First-principles data

Compound; Symmetry; Case; Method; Remark; Result
aqueous cleavage of the Ge-Ge bond of GeH3-GeH3 (a cluster model of germanium) by OH⁻; -; 3 additional explicit water molecules, 1 M etchant, direct pathway without adduct formation; r2SCAN-D4/SMD//B3LYP-D4; "this method missed its lab check; ωB97M-V's barriers for Ge and SiGe are far above those from measured etch rates"; "Gibbs energy of activation at 25 °C taken as the largest increase from the reactants or any preceding minimum 92.7 kJ/mol; log10 of the Eyring rate constant per bond (s⁻¹) at 25 °C and 1 M etchant -3.4"
Si at the Σ11 (113)[1-10] symmetric tilt grain boundary in fcc Rh; -; most stable site, one solute atom per 0.84 nm²; r2SCAN meta-GGA; -; "shortest Si-Rh distance from the solute 2.42 Å; q_Bader of the Si solute 0.76 e; Voronoi atomic volume of segregated Si 13.4 Å³"
indium gallium zinc oxide (ZnInGaO4); R3m, No. 160; Au_{Ga}, ordered structure, neutral charge state, defect concentration 1×10²⁰ cm⁻³; HSE06 (partly with r2SCAN force constants) + T-matrix and Boltzmann transport; "the same calculation in r2SCAN missed its lab check; the real, disordered material conducts heat much less well"; "average phonon-defect scattering rate at 0.5 THz due to the mass difference only 0.018 ns⁻¹; average phonon-defect scattering rate at 1 THz due to the mass difference only 0.32 ns⁻¹; average phonon-defect scattering rate at 1.5 THz due to the mass difference only 2.1 ns⁻¹; average phonon-defect scattering rate at 2 THz due to the mass difference only 8.8 ns⁻¹; average phonon-defect scattering rate at 3 THz due to the mass difference only 18 ns⁻¹; average phonon-defect scattering rate at 4 THz due to the mass difference only 47 ns⁻¹"
[Bi(H2O)8]³⁺(aq) + C2O4²⁻(aq) ⇌ [Bi(C2O4)(H2O)6]⁺(aq) + 2 H2O; -; ligand, in any protonation state: oxalate; PBE0-D3(BJ)/SMD//B3LYP-D4 with 12 explicit outer waters; "the same calculation in ωB97M-V/SMD missed its lab check; the method's mean absolute error on like measurements is 2.2 log units"; log10 of the association constant at 25 °C 13.6
reaction Ni(tmeda)Cl2(g) + H2(g) → Ni(s) + tmeda(g) + 2 HCl(g); -; tmeda: tetramethylethylenediamine; CCSD(T) with measured sublimation enthalpies; -; reaction enthalpy at 298 K 1.48 eV
polar Pca2₁ ZrO2 containing Mg on 3.12% of cation sites together with compensating O-site vacancies on 1.56% of O sites; -; Zr31MgO63 SQS (one configuration), (111) film strained biaxially by -1%, collective polarization reversal, anions crossing the cation planes, Pbcm-mediated; r2SCAN meta-GGA; "the same calculation in r2SCAN+rVV10 missed its lab check; real films switch at far lower fields"; "homogeneous-switching coercive field from the path's steepest slope, forward 14.2 MV/cm; homogeneous-switching coercive field from the path's steepest slope, backward 14.2 MV/cm"
an adlayer of C2H5 on Al/Sc-terminated Al3Sc(111); -; 1.16 nm² cell; rev-vdW-DF2; -; "WF at 0.9 per nm² 3.99 eV; adsorbate Bader charge, averaged over the adlayer, at 0.9 adsorbates/nm² -0.75 e; WF at 1.7 per nm² 3.63 eV; adsorbate Bader charge, averaged over the adlayer, at 1.7 adsorbates/nm² -0.76 e; WF at 3.4 per nm² 3.23 eV; adsorbate Bader charge, averaged over the adlayer, at 3.4 adsorbates/nm² -0.77 e"
TiF–TiSi2(131) adsorption system (Strukturbericht C54 substrate, Si/Ti termination, Miller indices in the a < b < c setting); -; -; rev-vdW-DF2; -; "net QTAIM charge on the adsorbate 0.37 e; work function change upon adsorption at one adsorbate per 1.11 nm² -0.18 eV; wavenumber of the stiffest harmonic adsorbate mode 469 1/cm"
amorphous HfO2 surface bearing 6.7 OH groups per nm²; -; "reaction O-H* + Hf(MeCp)2Me2 → O-Hf(MeCp)2Me* + CH4 (Hf(MeCp)2Me2 = dimethylbis(methylcyclopentadienyl)hafnium) at a full inhibitor layer of (dimethylamino)trimethylsilane (bound by SiMe3(NMe2) + H* → SiC3H9* + C2H7N; 2.5 per nm²), lateral cell area: 1.19 nm²"; r2SCAN+rVV10; "a surface atom is drawn up, over an unknown barrier; an unconfirmed saddle; one patch of a glass that a learned potential made"; "TS bond length of the reacting H–C pair 1.40 Å; TS bond length of the reacting Hf–O pair 2.50 Å; TS bond length of the reacting O–H pair 1.22 Å; TS bond length of the reacting Hf–C pair 2.45 Å"
clean W(110) surface; -; "surface W atom (bonded to 10 W, and to C and O of the adsorbate; 0.1 Å above the adsorbate-free surface's top heavy atom) beside intact adsorbed acetone, surface coverage 0.88 nm⁻²"; r2SCAN+rVV10; -; "W-W bond length (min) 2.71 Å; maximum bond distance r_max(W–W) 3.21 Å; distance from surface W to the bonded C atom of the adsorbate 2.17 Å; distance from surface W to the bonded O atom of the adsorbate 2.34 Å"
WCl5 adsorbed on a bare CoSi2(111) slab with a Si-Co-Si surface trilayer; -; non-dissociative adsorption, θ = 0.91 nm⁻²; r2SCAN+rVV10; at best metastable, as a reacted form is lower in r2SCAN+rVV10; "shortest W(adsorbate)-Si(surface) bond length 2.87 Å; shortest W(adsorbate)-Co(surface) bond length 2.44 Å; shortest Cl(adsorbate)-Si(surface) bond length 2.16 Å; largest W-Cl bond length change, adsorbed minus free molecule 0.266 Å"
gas-phase reaction In(NMe2)(OiPr)2 → In(OiPr)2 + NMe2; -; -; PBE0-D3(BJ); not checked against measurements; "reaction enthalpy for bond cleavage at 298 K 205.0 kJ/mol; entropy of reaction at 298 K and 1 bar 179 J/(mol K)"
3C-SiC (space group F-43m) doped with 1.5×10²¹ cm⁻³ Al occupying 3.12% of the Si sites; -; neutral dopants on a regular lattice, r2SCAN cell of the dopant-free crystal, SOC off; LAK on r2SCAN geometries; the same calculation in HSE06 missed its lab check; "rigid-band optical mass of the undoped host at the same hole density 0.710 m_0; unscreened plasma energy of the undoped host in the rigid-band approximation at the same hole concentration 1.71 eV"
InP (space group F-43m) doped with Ge to 1.2×10²¹ cm⁻³ (6.25% substitution of P); -; neutral dopants in a periodic supercell, lattice constants fixed at the undoped r2SCAN+rVV10 values, without SOC; TASK on r2SCAN geometries; the same calculation in HSE06 missed its lab check; "calculated change in Eg on adding as many holes to the undoped host in jellium 0.030 eV; increase in the absorption threshold energy on adding the same number of holes to the undoped host in jellium 0.529 eV; optical effective mass for the same hole doping modelled by a uniform neutralising background instead of dopants 0.526 m_0; unscreened Drude plasma frequency of the pure host with equivalent jellium-compensated hole doping 1.79 eV"
Al(N(CH3)2)2 adsorbed on the Al-terminated Al3Ta(110) surface; -; -; optB88-vdW//rev-vdW-DF2; the same calculation in rev-vdW-DF2 missed its lab check; formation energy (reference phases: Al(s), CH4(g), NH3(g), H2(g)) 1.12 eV
alpha-quartz SiO2; P3221; Sn on Si's site, net spin 0 μB at charge 0 and 1 μB at charge -1; HISS; the same atoms are lower as another defect; "mass-weighted atomic displacement between the relaxed 0 and -1 charge states 6.52 amu^½ Å; largest atomic displacement between the 0 and -1 charge states 0.82 Å"